GGA-PBEsol run on indium aluminum oxide InAlO3 (Pnma) finished: volume = 9.8 Å³ per atom
r²SCAN run on lanthanum gallium germanide LaGa2Ge2 (P-3m1), neutral gallium vacancy, relative to the pure elements, supercell of 30 atoms finished: defect formation energy = 0.65 eV
DFT-LDA run on Rb3O4F(110) (I4/mmm), film 11.4 angstroms in thickness finished: surface energy = 0.23 J/m²
HSE run on fcc Pd(311), film 8.2 angstroms in thickness (remark: doubtful: it includes the strain energy of another functional's geometry) finished: surface energy = 1.57 J/m² [experimental value: Pd (fcc, Fm-3m): mean surface energy = 2.1 J/m²]
r2SCAN+D3(BJ)-ATM run on zirconium titanium vanadium nitride Zr2Ti2VN5 (I4mm), neutral vanadium-on-zirconium antisite (site 1 of 2), relative to the pure elements, supercell of 50 atoms finished: defect formation energy = -0.05 eV
HSE run on scandium aluminum oxide Sc3AlO (Pm-3m) finished: density of states within about 0.4 eV of the Fermi level = 0.556 states/eV per atom
GGA-PBEsol run on Sc2SbSe (R-3m) finished: density of states within about 0.2 eV of the Fermi level = 0.480 states/eV per atom, mean Fermi velocity = 4.854 10⁵ m/s, shear modulus (Hill average) = 46.14 GPa, Young's modulus (Hill average) = 116.0 GPa, elastic constant C11 = 133.6 GPa, elastic constant C12 = 39.32 GPa
HSE run on Pd3In intermetallic (Pm-3m) finished: density of states within about 0.4 eV of the Fermi level = 0.515 states/eV per atom
GGA-PBEsol run on Fe2Ge (I4/mmm), (001) surface, 11.6 Å film finished: computed band gap = 0.00 eV
HISS run on V5W2Cr intermetallic (I4/mmm), (100) slab, film 4.2 angstroms in thickness finished: work function = 4.85 eV
HSE run on BaHgAsF (P4/nmm), (100) surface, 8.9 Å film finished: computed band gap = 1.25 eV
PBEsol+SOC run on half-Heusler TiPtGe (F-43m), Na substituting for Ge, 1 in 8 finished: largest spin moment on one atom = 0.227 μB, largest orbital moment on one atom, in size = 0.020 μB
SOGGA run on gadolinium manganese silicide GdMn2Si2 (I4/mmm) finished: density of states within about 0.2 eV of the Fermi level = 0.541 states/eV per atom, spin polarisation near the Fermi level = -7.32 %, largest spin moment on one atom = 6.771 μB
r²SCAN run on Mo5RuAgAl (Pmm2), neutral O interstitial, 32-atom cell finished: largest shift of a host atom = 0.223 Å
optB86b-vdW run on Sc2RhGa8 (Cmmm), Ta substituting for Sc, 1 in 6 finished: density of states within about 0.4 eV of the Fermi level = 0.341 states/eV per atom
r²SCAN run on TiTaRuAl5 intermetallic (P4/mmm), neutral ruthenium vacancy, calculated in a cell of 32 atoms finished: mean outward shift of the defect site's first shell of neighbours = 0.034 Å, largest shift of a host atom = 0.061 Å